* MnCo2Ga4 (space group No. 123), neutral Ga monovacancy, supercell of 28 atoms: DFT (PBEsol) density of states within about 0.4 eV of the Fermi energy 0.599 states/eV per atom, DOS spin polarization near E_F -2.50 %, net magnetic moment of the simulation cell (spin only) 0.979 Bohr magnetons, max. atomic spin moment m_s 2.488 Bohr magnetons
* Ca3PdGa3Sn2 (space group No. 189): optB88-vdW density of states within about 0.4 eV of the Fermi energy 0.405 states/eV per atom
* BaRuRhP2 (space group No. 119): DFT (r2SCAN) density of states within about 0.4 eV of the Fermi energy 0.361 states/eV per atom
* MnGa (space group No. 166), substitutional Hg on the Ga site (site 2 of 3), on 1 of 13 sublattice sites: hybrid DFT (HSE06) density of states within about 0.4 eV of the Fermi energy 0.390 states/eV per atom, DOS spin polarization near E_F -47.59 %, net magnetic moment of the simulation cell (spin only) 46.32 Bohr magnetons, max. atomic spin moment m_s 3.850 Bohr magnetons